First-principles data

r²SCAN run on •N≡Ga3 dangling bond with an added F, near the interface of SiO₂ on polar-face Al₀.₂₅Ga₀.₇₅N, depth 1.1 Å in the Al₀.₂₅Ga₀.₇₅N, N-polar (0001̄) face against SiO₂, interface 2 (remark: one site in one model; the site was built around H, so may be tight; a lower structure may be missing; not checked against measurements) finished: energy to release F into an interstitial site 4.8 Å into Al₀.₂₅Ga₀.₇₅N, Fermi level mid-gap in Al₀.₂₅Ga₀.₇₅N = 0.69 eV